Calculated properties

1. TiRh4Zn2Al in P4/mmm: PET-MAD-S 1.6 (machine-learned potential) enthalpy of formation -0.85 eV atom⁻¹
2. monoclinic Ba2BiSbO6, (1,1) superlattice: SevenNet-0 (machine-learned potential) enthalpy of formation -2.09 eV atom⁻¹
3. Mn2CoIrPt4 in P4/mmm, (1,1) superlattice: PET-OMat-S (machine-learned potential) enthalpy of formation -0.24 eV atom⁻¹
4. CaLaTeSe in P4mm, 4 + 4 superlattice: PBEsol enthalpy of formation -1.77 eV atom⁻¹
5. TlInSb4 in P6/mmm, (2,2) superlattice: r2SCAN enthalpy of formation 0.13 eV atom⁻¹
6. copper germanium sulfide (Cu2GeS3) in Imm2: r2SCAN enthalpy of formation -0.42 eV atom⁻¹ [experiment: Cu2GeS3 (Cc): formation enthalpy = -226 kJ/mol, or -0.39 eV/atom (298 K, EMF)]
7. TiNbC in P3m1, (1,1) superlattice: PBEsol enthalpy of formation -0.60 eV atom⁻¹
8. Hg2SnGeP4 in I-4: vdW-DF2 (remark: doubtful: it includes the strain energy of another functional's geometry) enthalpy of formation 0.17 eV atom⁻¹
9. ordered Mg0.5Hg0.5S in I-42d: HSE06 enthalpy of formation -0.88 eV atom⁻¹
10. KNaIn2As2 in P2_1/m, (2,2) superlattice: MS0 (remark: doubtful: it includes the strain energy of another functional's geometry) enthalpy of formation -0.43 eV atom⁻¹
11. HfBi2 in P4/nmm: rSCAN (remark: doubtful: it includes the strain energy of another functional's geometry) enthalpy of formation -0.08 eV atom⁻¹
12. IrCd2Sn2 in P4/nbm, (2,2) superlattice: WC (remark: doubtful: it includes the strain energy of another functional's geometry) enthalpy of formation 0.00 eV atom⁻¹